According to DFT (r2SCAN), substitutional bromine on the selenium site in orthorhombic BaAg2SiSe2Te2 (space group Fmm2) (on 1 of 8 sublattice sites) (remark: doubtful) has a substitution energy of 0.7 eV. At the DFT (PBEsol) level, substitutional phosphorus on the germanium site in monoclinic ordered Sn0.4Ge0.2Si0.4 (space group C2/m) (on 1 of 6 sublattice sites) shows a substitution energy of 0.2 eV. At the PET-MAD-S 1.6 (machine-learned potential) level, substitutional silicon on the aluminum site in cubic NbRu2Al (space group Fm-3m) (on 1 of 8 sublattice sites) shows a substitution energy of 0.6 eV. According to MACE-MPA-0 (machine-learned potential), substitutional selenium on the sulfur site in orthorhombic Ti7As2S2 (space group Imm2) (on 1 of 6 sublattice sites) has a substitution energy of 0.9 eV. At the DFT (PBEsol) level, Sc substituting for Y (14-fold site) in MgY4Zn2Al (space group R-3m) (1 in 16) shows a substitution energy of 0.1 eV. According to DFT (PBEsol), substitutional barium on the potassium site in orthorhombic CsKMgPb (space group Ama2) (on 1 of 8 sublattice sites) has a substitution energy of -0.3 eV. According to r2SCAN+D4, substitutional bromine on the sulfur site (site 3 of 5) in trigonal Mg4Zn4S5Te3 (space group P3m1) (on 1 of 15 sublattice sites) has a substitution energy of 1.5 eV. According to DFT (PBEsol), F substituting for O in CsRb2IrO4 (space group I-4m2) (1 in 16) has a substitution energy of -1.9 eV. At the SOGGA level, Sb substituting for Ru in Ba3ZrRu2O9 (space group P63/mmc) (1 in 4) (remark: doubtful: it includes the strain energy of another functional's geometry) shows a substitution energy of -0.9 eV. According to SevenNet-0+D3(BJ) (machine-learned potential), Al substituting for In in Ca2OsInO6 (space group P21/c) (1 in 4) (remark: not the ground state) has a substitution energy of -3.2 eV. At the hybrid DFT (HSE06) level, substitutional platinum on the palladium site (site 2 of 3) in orthorhombic Pd3Cu3In2 (space group Pmmm) (on 1 of 12 sublattice sites) shows a substitution energy of 0.0 eV. At the r2SCAN+SOC level, substitutional scandium on the hafnium site in hexagonal HfPdSn (space group P6_3mc) (on 1 of 12 sublattice sites) (remark: doubtful: it includes the strain energy of another functional's geometry) shows a substitution energy of -0.8 eV. At the TM level, substitutional lead on the aluminum site (site 2 of 6) in trigonal AgCu3Al6 (space group P3m1) (on 1 of 18 sublattice sites) (remark: doubtful: it includes the strain energy of another functional's geometry) shows a substitution energy of 1.1 eV. At the OFR2 level, substitutional silicon on the aluminum site (next to 2 Al and 6 Au) in monoclinic La2Au7Al3 (space group P2/m) (on 1 of 6 sublattice sites) (remark: doubtful: it includes the strain energy of another functional's geometry) shows a substitution energy of 0.7 eV. At the DFT (r2SCAN) level, In substituting for Zn in MnNi3Zn2 (space group P4/mmm) (1 in 8) shows a substitution energy of 0.5 eV. At the DFT (PBEsol) level, substitutional tin on the aluminum site (site 1 of 2) in orthorhombic In2GaAl3Sb6 (space group Pmm2) (on 1 of 6 sublattice sites) (remark: doubtful) shows a substitution energy of 0.7 eV. At the MACE-MPA-0 (machine-learned potential) level, Sr substituting for Rb in RbTe (space group Pbam) (1 in 16) shows a substitution energy of -1.0 eV. According to mBEEF, substitutional silicon on the phosphorus site (site 3 of 4) in monoclinic In5Ga2P4As3 (space group Cm) (on 1 of 12 sublattice sites) (remark: doubtful: it includes the strain energy of another functional's geometry) has a substitution energy of 1.9 eV. At the SevenNet-l3i5 (machine-learned potential) level, substitutional aluminum on the germanium site (site 1 of 9) in orthorhombic Ge9Si5 (space group Imm2) (on 1 of 18 sublattice sites) shows a substitution energy of 0.2 eV. According to PET-OMAD-S (machine-learned potential), substitutional selenium on the nitrogen site (site 2 of 2) in trigonal Ta2N (space group P-31m) (on 1 of 9 sublattice sites) has a substitution energy of 5.3 eV. At the hybrid DFT (HSE06) level, substitutional silver on the strontium site in tetragonal SrHfO3 (space group I4/mcm) (on 1 of 6 sublattice sites) (remark: doubtful: it includes the strain energy of another functional's geometry) shows a substitution energy of 8.4 eV. At the optPBE-vdW level, S substituting for B in RuB2 (space group Pmmn) (1 in 16) shows a substitution energy of 2.8 eV. According to DFT (PBEsol), substitutional aluminum on the cobalt site in orthorhombic HfCoSi (space group Pnma) (on 1 of 8 sublattice sites) has a substitution energy of 1.0 eV. At the rev-vdW-DF2 level, substitutional antimony on the selenium site in monoclinic CdHg2S2Se (space group C2) (on 1 of 4 sublattice sites) (remark: doubtful: it includes the strain energy of another functional's geometry) shows a substitution energy of 1.1 eV.